DFT results

According to MACE-MPA-0 (machine-learned potential), Ni₂Pd₃CoFe₂ (R3m) has a shear modulus (VRH average) of 66.20 GPa, a Young's modulus (Voigt–Reuss–Hill average) of 175.8 GPa, a C11 of 274.0 GPa, a C12 of 126.0 GPa, a C13 of 106.8 GPa and a C33 of 305.1 GPa.